Calculated properties

formula, symmetry, system, functional, formation energy [eV]
silicon(IV) selenide (SiSe2), Ibam, "neutral Se self-interstitial, supercell of 48 atoms, under silicon-rich conditions", SevenNet-l3i5+D3(BJ) (machine-learned potential), 1.35